Compound	System	Theory	Remark	Result
reaction Si3H8* → SiH3SiH2* + SiH3* on Si-terminated C54-TiSi2(111) precovered with 8.8 Br per nm²	1.36 nm² cell	RPBE//rev-vdW-DF2	not checked against measurements; the surface itself rearranges; the layer rearranges into a lower form than its reference; it may split as it lands; the layer rearranges into a higher form than its reference, and a lower one may exist; an adsorbed state may be short-lived; the layer has a lower arrangement that the search missed; the search may have missed a lower arrangement of the layer; may include a further rebuilding of the surface; the layer is metastable	energy of reaction with all species adsorbed separately 2.60 eV
amorphous SiOCN containing 11 atomic percent hydrogen (modeled as Si₄₀O₄₀N₁₈C₁₀H₁₄)	reaction Si-N + HCl → Si-Cl + H-N of one molecule with one Si-N bond, lowest found in a search over such bonds	PBE0-D3(BJ) on r2SCAN+rVV10 geometries	the same calculation in r2SCAN+rVV10 missed its lab check on reaction energies; the glass is a bond-switching model	reaction energy relative to the gas-phase molecule and the pristine glass (negative = exothermic) -1.12 eV
elementary step cyclo[C(CH₂CH₃)(O)CHCHCHCH]* → (EtCp)* + O* over Rh(111)	-	r2SCAN+rVV10//rev-vdW-DF2	not checked against measurements; the slab's lower magnetic state isn't used	energy of reaction with all species adsorbed separately -1.17 eV
non-crystalline Al₂O₃ with 7.2 surface OH groups per square nanometer	reaction O-H* + MoO2Cl2 → O-MoO2Cl* + HCl at a full inhibitor layer of CF3C2H4SH (bound by CF3C2H4SH + OH* → C3H4SF3* + H2O; 2.7 per nm²), less one molecule per cell,, 1.11 nm² cell	r2SCAN+rVV10	not checked against measurements; one patch of a glass that a learned potential made; the slab has a lower form	energy change of reaction from isolated reactants to adsorbed products -0.82 eV; ΔE_rxn (separated reactants → separated products) -0.50 eV
clean Si(001)-2×1, strained by −1.5% in its plane	reaction P (second layer) + Si (top layer) → P (top layer) + Si (second layer) (direct exchange between the top two layers; the two bonded atoms swap places directly, with no adatom or vacancy to help), 2.29 nm² cell	r2SCAN+rVV10	not checked against measurements	reaction energy (ΔE_rxn) -0.74 eV; ΔEr to the product at the lowest-energy site found -0.80 eV
the reaction SiOC(CH3)(CHC(CH3)(O))* → acac* + Si* on Mo(321)	acac: acetylacetonate	rev-vdW-DF2	not checked against measurements	energy of reaction with all species adsorbed separately -0.70 eV
hydroxylated m-ZrO₂(1̄11) slab carrying 4.5 bridging OH per nm²	reaction [C2H3O2]* + Hf(NMe2)4 → NMe2* + [C2H3O2]Hf(NMe2)3* (Hf(NMe2)4 = tetrakis(dimethylamido)hafnium) at a full inhibitor layer of acetic acid (bound by AcOH + OH* → C2H3O2* + H2O; 4.5 per nm²), less one molecule per cell,, 1.33 nm² cell	HSE06-D3(BJ)//r2SCAN+rVV10	not checked against measurements; in the adsorbed product the ligand only bridges to the surface	energy change of reaction from isolated reactants to adsorbed products -0.62 eV
the reaction CH3CH(CH2)CH3* → CH3C(CH2)CH3* + H* on Al-terminated RuAl(100)	-	optB88-vdW//rev-vdW-DF2	not checked against measurements	energy of reaction with all species adsorbed separately 0.37 eV
amorphous SiO2 with 4.1 OH per nm²	reaction [C4H9O3P]H* + Hf(NMe2)4 → [C4H9O3P]Hf(NMe2)3* + HNMe2 (Hf(NMe2)4 = tetrakis(dimethylamido)hafnium) at a full inhibitor layer of butylphosphonic acid (bound by BuPO3H2 + OH* → PC4H10O3* + H2O; 3.4 per nm²), 1.45 nm² cell	r2SCAN+rVV10	not checked against measurements; a chelated product may be lower; one patch of a glass that a learned potential made; the slab has a lower form	energy change of reaction from isolated reactants to adsorbed products -2.60 eV; ΔE_rxn (separated reactants → separated products) -1.98 eV
dissociation of adsorbed CH₃C(O)₂CHC(CH₃)O into adsorbed acetylacetonate and adsorbed O on Ru(101̄1)	acac: acetylacetonate	optB88-vdW//rev-vdW-DF2	not checked against measurements	energy of reaction with all species adsorbed separately -0.92 eV
loss of a C atom from CHC* to the Ir(111) surface, leaving CH* + C*	-	RPBE//rev-vdW-DF2	not checked against measurements	energy of reaction with all species adsorbed separately -0.65 eV
the reaction CH3CH2CH2CH3* → CH3CH2CH2CH2* + H* on Al/Ir-terminated IrAl(110)	-	RPBE//rev-vdW-DF2	not checked against measurements	energy of reaction with all species adsorbed separately 0.19 eV
clean TiN (100) facet	reaction RuO4 → RuO3* + O* at a full inhibitor layer of benzotriazole (bound by benzotriazole → C6H4N3* + ½ H2; 5.0 per nm²), less one molecule per cell,, 1.78 nm² cell	rev-vdW-DF2//r2SCAN+rVV10	not checked against measurements	energy change of reaction from isolated reactants to adsorbed products -3.58 eV
Al(C₂H₅)₃ + CuI → Al(C₂H₅)₃I + Cu reaction with all species adsorbed on Al-terminated θ-CuAl₂(001)	-	rev-vdW-DF2	this method puts whole depositions too far uphill; the surface itself rearranges	energy of reaction with all species adsorbed separately 0.36 eV
step in which adsorbed Rh(CH₂CHCH₂)₃ and adsorbed H react to give adsorbed Rh(CH₂CHCH₂)₂ and adsorbed CH₃CHCH₂ on Al/Rh-terminated RhAl(110)	-	r2SCAN+rVV10//rev-vdW-DF2	this method puts whole depositions too far uphill	energy of reaction with all species adsorbed separately -2.47 eV
Nb(110) with 0.8 Cl/nm² on the terrace	etch step *NbCl3 + *Cl → NbCl4(g) (the Nb is an adatom, and takes Cl from the terrace), 1.23 nm² cell	r2SCAN+rVV10	not checked against measurements; the open-shell product is less sure	net reaction energy after product desorption 6.36 eV; energy of the desorbed gaseous product relative to its adsorbed state 5.98 eV; desorption energy of the gaseous product from its lowest adsorbed form found 6.17 eV
H-terminated Si(001)-(2×1) except at the reaction site	reaction Cl* + H* → HCl(g) (recombinative desorption; both atoms leave one Si atom) with both atoms from the first of two neighbouring top atoms that aren't dimerised (SiH-Cl and SiH-H), 2.36 nm² cell	ωB97M-V//r2SCAN+rVV10	not checked against measurements	reaction energy including product desorption 2.58 eV; surface reaction energy excluding product desorption 2.36 eV; energy needed to release the adsorbed product into the gas phase 0.22 eV
H atom transfer from adsorbed CH₃CH₂CH₂ to the Si-terminated NbSi₂(101̄2) surface, leaving CH₃CHCH₂*	-	RPBE//rev-vdW-DF2	not checked against measurements	energy of reaction with all species adsorbed separately 0.48 eV
reaction Ti(N(CH3)2)2(CH3)Cl* + H* → Ti(N(CH3)2)2Cl* + CH4* on Al-terminated γ-TiAl(110)	-	optB88-vdW//rev-vdW-DF2	this method puts whole depositions too far uphill	energy of reaction with all species adsorbed separately -0.13 eV
the reaction CH2CH* → CH2C* + H* on Pt(111)	-	optB88-vdW//rev-vdW-DF2	not checked against measurements	energy of reaction with all species adsorbed separately -0.13 eV
otherwise bare Ge(001)-(2×1)	reaction In(CH3)2* → InCH3* + CH3* (decomposition of an adsorbed fragment; the group's CH3 moves to a surface Ge atom that is bonded to its site, and its In atom bonds to a surface Ge atom that is two bonds from its site) at neighbouring atoms of two dimers in one row (Ge-In(CH3)2 and Ge-CH3), 2.56 nm² cell	r2SCAN+rVV10	not checked against measurements; the surface rearranged as it relaxed	reaction energy (ΔE_rxn) -0.94 eV
TiH(CH₃)Cl₂* + H* → Ti(CH₃)Cl₂* + H₂* on Al-terminated Al₃Ti(110)	-	RPBE//rev-vdW-DF2	this method puts whole depositions too far uphill	energy of reaction with all species adsorbed separately 0.39 eV
the reaction C2H2* → 2 CH* on Si-terminated TaSi2(10-12)	-	optB88-vdW//rev-vdW-DF2	not checked against measurements	energy of reaction with all species adsorbed separately -0.48 eV
step MoF₅* + Si* → MoF₄* + SiF* on Mo₃Si(110) with Si termination	-	RPBE//rev-vdW-DF2	this method puts whole depositions too far uphill; a bond is so stretched that an adsorbate may be little more than its pieces	energy of reaction with all species adsorbed separately -0.96 eV
the reaction Ta((CH3)3CNH)(NH3)* → Ta((CH3)3CNH)(NH2)* + H* on N-terminated ε-TaN(10-11)	-	RPBE//rev-vdW-DF2	this method puts whole depositions too far uphill	energy of reaction with all species adsorbed separately -1.40 eV
MoNCl₄* + H* → MoNCl₃* + HCl* on the Mo/N-terminated β-Mo₂N(001) surface	-	r2SCAN+rVV10//rev-vdW-DF2	this method puts whole depositions too far uphill	energy of reaction with all species adsorbed separately 0.86 eV
dissociation of adsorbed Co(CH₂CHCH) into Co* and CH₂CHCH* on Co(0001)	-	RPBE//rev-vdW-DF2	this method puts whole depositions too far uphill	energy of reaction with all species adsorbed separately -0.11 eV
Si0.5Ge0.5(100)-(2×1), with one H on each dimer atom	reaction Ge-H* + Ge2H6 → Ge-GeH3* + GeH4, 1.22 nm² cell	r2SCAN+rVV10	not checked against measurements; one random arrangement of the alloy	energy change of reaction from isolated reactants to adsorbed products -0.46 eV; ΔE_rxn (separated reactants → separated products) -0.27 eV; energy cost of desorbing the volatile by-product 0.18 eV
β-Si3N4(0001) with 6.0 OH and 6.0 NH per nm²	reaction O-H* + MoCl5 → O-MoCl4* + HCl, 1.50 nm² cell	HSE06-D3(BJ)//r2SCAN+rVV10	not checked against measurements; the slab has a lower form	ΔE_rxn (separated reactants → separated products) -0.63 eV
Si₂Cl₆* dissociation to SiCl₂SiCl₃* + Cl* on Si-terminated PtSi(011) (cell axes ordered b < a < c)	-	rev-vdW-DF2	not checked against measurements	energy of reaction with all species adsorbed separately -1.53 eV
reaction Rh(CH₂CHCH₂)(CO)* → Rh(CH₂CHCH₂)* + CO* on Si-terminated MnP-type RhSi(011) (axes b < a < c)	-	rev-vdW-DF2	this method puts whole depositions too far uphill	energy of reaction with all species adsorbed separately 0.40 eV
a-MgAl₂O₄	reaction Al-O + H2O → Al-OH + H-O of one molecule with one Al-O bond, at one 1.78 Å bond picked as typical, with the attacked Al bonded to 4 O, and the leaving O to 3 Al at angles of 112° and 117° to the bond	r2SCAN+rVV10	this method missed its lab check on reaction energies; a learned potential made the glass; other bonds change too; the search is unsure in glasses with a metal; the attacked bond doesn't fully break	reaction energy relative to the gas-phase molecule and the pristine glass (negative = exothermic) 0.77 eV